{"compound": "monoclinic hafnium(IV) oxide", "system": "H-H pair (Hᵢ–Hᵢ), charge +1, spin 1/2, about C1 symmetry, nucleus: Hf with 7 O at 2.06 to 2.25 Å, 3.2 Å from the atom with the most spin", "method": "HSE06", "remark": "hardly checked against measurements for such a metal; this charge is never the stable one; the orbital term is left out, and may be large; the isotropic part lacks core polarization", "isotropic hyperfine coupling constant of ¹⁷⁷Hf [MHz]": -19.2, "b(¹⁷⁷Hf) in A∥ = a + 2b [MHz]": 5.49}